Task: estimate the DFT (r2SCAN) result for FeCo3B4 (space group Pmm2).
Answer: shear modulus G 151.4 GPa and modulus of elasticity in tension 387 GPa

Task: estimate the DFT (r2SCAN) result for Ba2Mn3CoAs4 (space group C2/m).
Answer: ΔEf -0.86 eV atom⁻¹

Task: estimate the hybrid DFT (HSE06) result for TlCuC₂N₂ (space group P4/mmm, no. 123).
Answer: calculated electronic band gap 3.33 eV

Q: What does DFT (r2SCAN) give for NiHfB₄ (space group Cmmm, no. 65)?
A: The ΔEf is -0.57 eV atom⁻¹.